gaseous NS⁻, triplet, anion of: nitrogen monosulfide
functional: ωB97X-D3(BJ)
N–S separation: 1.579 angstrom